First-principles data

We ran HISS on CaRhNiSi2 (I-4m2) and found that its lowest Γ-point phonon frequency excluding acoustic modes (imaginary reported as negative) is 177.1 1/cm.

When Ba4Pd3PtTe4 (C2) is calculated with DFT-HSE06, the computed energy gap is 0.84 eV.

We ran DFT-r2SCAN on Zr2Bi (I4/mmm) (in the unit cell of Ti2Bi) and found that its computed energy gap is 0.00 eV.

We ran DFT-HSE06 on 2H-SiC (P63mc) (+2.4% shear strain between [11-20] and [1-100]) and found that its computed E_g^dir is 5.021 eV. As measured, unstrained SiC (cubic, F-43m) has a smallest direct gap of 6.0 eV (300 K).

We ran MACE-MPA-0 (machine-learned potential) on Zr4AsP3Te2Se2 (P1) and found that its average volume per atom is 21.1 Å3/atom.

We ran DFT-HSE06 on LiAsF6 (Fm-3m) (in the unit cell of LiPF6) and found that its computed energy gap is 8.44 eV.

When ScAgW2O8 (I-4m2) (under 7.5 GPa pressure) is calculated with DFT-PBEsol, the computed energy gap is 1.21 eV.

When Al3GaP3As (Pmm2) is calculated with r²SCAN+D3(BJ)-ATM, the average volume per atom is 20.8 Å3/atom.